Cs<sub>3</sub>F<sub>2</sub>Cl(11-20) slab in #164, slab thickness = 11.0 Å by HSE06 => calculated VBM–CBM gap 5.1 eV